1. ReNiSn (P4/nmm): DFT-r2SCAN (remark: doubtful) electronic DOS in a window of about ±0.4 eV centered on the Fermi energy 0.697 states/eV per atom, E − E(F-43m ordering) 16.73 meV/atom
2. LaAg3O4 (Pm-3n): DFT-HSE06 electronic DOS in a window of about ±0.4 eV centered on the Fermi energy 0.279 states/eV per atom